Calculated properties

orthorhombic SSn(001) slab (P212121), 19.4 Å film by HISS -> electron affinity χ 3.6 eV [measured: SSn (Pnma): electron affinity 3.65 eV (single crystal, 300 K, XPS and IPES)]